First-principles data

With PBEsol on rescaled r2SCAN geometries, we obtain for a free-standing (112̄0) nanofilm (thickness 1.13 nm) of molybdenum phosphide (P6̄m2) (7 layers of atoms, upper face decorated with ordered hydrogen adatoms (5.6 nm⁻²), J ∥ [11̄00], T = 300 K) (remark: not checked against measurements; functionals differ widely on its moments; for the clean film: very sensitive to the Fermi level) a ballistic conductance normalized to the clean-film value in the same crystallographic direction of 1.14.

With RPBE on rescaled r2SCAN geometries, we obtain for a free-standing (001) nanofilm (thickness 0.57 nm) of tantalum phosphide (I4₁md) (4-atomic-layer asymmetric slab, ordered N adsorption on the Ta-terminated top side at 9 × 10¹⁴ atoms/cm², 300 K, conduction along the high-conductance in-plane <100> axis) (remark: not checked against measurements; for the clean film: functionals differ widely on its moments) a ballistic conductance normalized to the clean-film value in the same crystallographic direction of 1.29.

Calculations on a free-standing 1.12 nm thick (101) film of CuAl2 (I4/mcm) (18 atomic layers, both faces Al-terminated and cut 0.34 Å above the next Cu layer, with 4.3 H atoms/nm² adsorbed in an ordered layer on the top face, 300 K, current along [010]) with PBEsol on rescaled r2SCAN geometries (remark: not checked against measurements; for the clean film: partly reconstructed from the ideal cut) yield a ballistic conductance normalized to the clean-film value in the same crystallographic direction of 0.850.

Calculations on a free-standing (111) nanofilm (thickness 0.71 nm) of scandium trialuminide (Pm3̄m) (3 layers of atoms, upper face decorated with ordered chlorine adatoms (3.5 nm⁻²), J ∥ [12̄1], T = 300 K) with PBEsol on rescaled r2SCAN geometries (remark: not checked against measurements; for the clean film: very sensitive to the Fermi level) yield a ballistic conductance normalized to the clean-film value in the same crystallographic direction of 1.12.

Calculations on a free-standing (112) nanofilm (thickness 0.68 nm) of niobium arsenide (I4₁md) ([111̄] transport at 300 K, asymmetrically terminated film of 6 atomic planes, Nb-terminated top side decorated with ordered O adatoms at an areal density of 3.2 nm⁻²) with RPBE on rescaled r2SCAN geometries (remark: not checked against measurements; functionals differ widely on its moments; another spin state competes; for the clean film: very sensitive to the Fermi level) yield a ballistic conductance normalized to the clean-film value in the same crystallographic direction of 1.88.